Calculated properties

Au3Li in P4/mmm; DFT (r2SCAN); c-axis resistivity scaling figure of merit (ρ0λ) 14.62 10⁻¹⁶ Ω m²
YCuZnAl2 in I4mm; DFT (r2SCAN); c-axis resistivity scaling figure of merit (ρ0λ) 12.57 10⁻¹⁶ Ω m²
Zr2CuSn in P4/mmm, in the Ti2CuSn lattice; DFT (r2SCAN); c-axis resistivity scaling figure of merit (ρ0λ) 12.53 10⁻¹⁶ Ω m²
Ba3In2Zn in P4/mmm, in the Ba3Mg2Zn lattice; DFT (r2SCAN); c-axis resistivity scaling figure of merit (ρ0λ) 21.21 10⁻¹⁶ Ω m²
Hf2In2N in R-3m, in the Ti2In2N lattice; DFT-PBEsol; c-axis resistivity scaling figure of merit (ρ0λ) 17.44 10⁻¹⁶ Ω m²
BaLaCd2Sn2 in P-3m1, on the lattice of BaLaAu2Sn2; DFT (r2SCAN); c-axis resistivity scaling figure of merit (ρ0λ) 99.21 10⁻¹⁶ Ω m²
Y2ScInO in P4/mmm; DFT (r2SCAN); c-axis resistivity scaling figure of merit (ρ0λ) 14.41 10⁻¹⁶ Ω m²
Hf4MoPd in P4/mmm, on the lattice of Ti4MoPd; DFT-PBEsol; c-axis resistivity scaling figure of merit (ρ0λ) 11.35 10⁻¹⁶ Ω m²